Crystal	Symmetry	Method	Result	measured
Tl4HfS4	P-1	r²SCAN+rVV10	calculated density 7.92 g/cm3; formation energy with respect to competing phases -24 meV/atom; atomisation energy per atom 4.10 eV per atom	-
Li3Ti3W5Os5Ir3Si8	Amm2	DFT (r2SCAN)	calculated density 11.55 g/cm3; formation energy with respect to competing phases 91 meV/atom; atomisation energy per atom 6.34 eV per atom; DOS(EF) 0.03 per eV per atom	-
BaPtZn	P63/mmc	DFT (r2SCAN)	calculated density 8.45 g/cm3; formation energy with respect to competing phases -41 meV/atom; atomisation energy per atom 3.80 eV per atom; DOS(EF) 0.39 per eV per atom	-
ZnSbSe2S	P-3m1	r²SCAN+rVV10	calculated density 5.12 g/cm3; formation energy with respect to competing phases 142 meV/atom; atomisation energy per atom 2.98 eV per atom; DOS(EF) 0.29 per eV per atom	-
InTi2OTe2	P4/mmm	DFT (r2SCAN)	calculated density 5.74 g/cm3; atomisation energy per atom 4.52 eV per atom; DOS(EF) 0.408 per eV per atom	-
famatinite Ga3AlAs4	-	DFT (r2SCAN)	calculated density 4.88 g/cm3; formation energy with respect to competing phases 3 meV/atom; atomisation energy per atom 3.43 eV per atom	-
Ca8In2O11	C2/m	DFT (r2SCAN)	calculated density 4.28 g/cm3; formation energy with respect to competing phases 26 meV/atom; atomisation energy per atom 5.39 eV per atom	-
KHf4Nb8C8Se8	P3m1	DFT (r2SCAN)	calculated density 6.86 g/cm3; formation energy with respect to competing phases 88 meV/atom; atomisation energy per atom 6.46 eV per atom; DOS(EF) 0.28 per eV per atom	-
Th3Sc3Zr4Pt7Au3Pb7Sn3	R3m	r²SCAN+rVV10	calculated density 11.60 g/cm3; formation energy with respect to competing phases 31 meV/atom; atomisation energy per atom 5.63 eV per atom	-
BaNiPdGe2	I-4m2	revTPSS	calculated density 7.23 g/cm3; DOS(EF) 0.68 per eV per atom	-
CaLaPd6	P4/mmm	BEEF-vdW	calculated density 8.98 g/cm3; formation energy with respect to competing phases 5 meV/atom; DOS(EF) 0.52 per eV per atom	-
CoZn	I4_1/amd	DFT (r2SCAN)	calculated density 8.51 g/cm3; formation energy with respect to competing phases 107 meV/atom; atomisation energy per atom 3.05 eV per atom; DOS(EF) 0.77 per eV per atom	-
Ca2Hg3CdO6	C2/m	DFT (r2SCAN)	calculated density 7.27 g/cm3; formation energy with respect to competing phases 3 meV/atom; atomisation energy per atom 3.53 eV per atom	-
LiMg2Hf4B12H	R3m	DFT (r2SCAN)	calculated density 7.53 g/cm3; formation energy with respect to competing phases 29 meV/atom; atomisation energy per atom 6.07 eV per atom; DOS(EF) 0.09 per eV per atom	-
Ba2PdTiO6	Fm-3m	r²SCAN+rVV10	calculated density 6.87 g/cm3; formation energy with respect to competing phases 27 meV/atom; atomisation energy per atom 5.67 eV per atom	-
CuScTi10O22	C2/m	r²SCAN+U	calculated density 3.85 g/cm3; formation energy with respect to competing phases 25 meV/atom	-
Li15IrNb2O15	C2/m	DFT (r2SCAN)	calculated density 3.80 g/cm3; atomisation energy per atom 4.82 eV per atom	-
Ag15Hg2Al15O32	R-3m	hybrid DFT (HSE06)	calculated density 6.72 g/cm3; formation energy with respect to competing phases 44 meV/atom	-
Na2MoO4 (sodium molybdate)	P-1	DFT (r2SCAN)	calculated density 2.86 g/cm3; formation energy with respect to competing phases 43 meV/atom; atomisation energy per atom 4.93 eV per atom	Na2MoO4 (Fd-3m): density = 3.5 g/cm³
Cs2AgNbS4	Fddd	r²SCAN+rVV10	calculated density 3.89 g/cm3; formation energy with respect to competing phases -35 meV/atom; atomisation energy per atom 4.19 eV per atom	-
Os3Ga2Sb5	I-43m	r²SCAN+rVV10	calculated density 11.24 g/cm3; formation energy with respect to competing phases 60 meV/atom; atomisation energy per atom 4.64 eV per atom	-
Mg2HgTe3	Cc	r²SCAN+rVV10	calculated density 5.17 g/cm3; formation energy with respect to competing phases 12 meV/atom; atomisation energy per atom 2.69 eV per atom	-
NaSr2O(PO4)	I4/mcm	DFT (r2SCAN)	calculated density 4.04 g/cm3; formation energy with respect to competing phases 77 meV/atom; atomisation energy per atom 5.28 eV per atom	-
Sr4La5In5Ta2O24	P-1	DFT (r2SCAN)	calculated density 6.90 g/cm3; formation energy with respect to competing phases 38 meV/atom; atomisation energy per atom 6.02 eV per atom	-